## monoclinic AgCuO2 (C2/m), (100)-oriented surface
DFT-r2SCAN results
work function φ: 5.83 eV

## HfO2: polar orthorhombic HfO2 with 1 N, 1 Y and 1 H added, and 1 Hf and 1 O removed, in charge state −1, structure fc2a53
PBEsol results
energy relative to the initial configuration: -0.61 eV